Calculations on a lattice Te atom given an initial recoil energy in antimony(III) telluride (tetradymite structure, PKA bonded to 3 Sb, 140-atom supercell at 0 K, r2SCAN+rVV10 lattice constants, recoil direction [-1 0.34 0.66 -0.45], 100° off the nearest bond direction, impact parameter 1.7 Å to the Te atom 3.5 Å ahead, single trajectory at a PKA energy of 17.2 eV) with r²SCAN molecular dynamics yield a ΔE_pot at 77.66 fs (relative to the pristine crystal) of 6.75 eV, a ΔE_pot at 116.51 fs (relative to the pristine crystal) of 7.72 eV, a ΔE_pot at 176.63 fs (relative to the pristine crystal) of 11.94 eV, a ΔE_pot at 266.63 fs (relative to the pristine crystal) of 9.95 eV, a ΔE_pot at 394.13 fs (relative to the pristine crystal) of 8.86 eV and a ΔE_pot at 589.13 fs (relative to the pristine crystal) of 7.11 eV.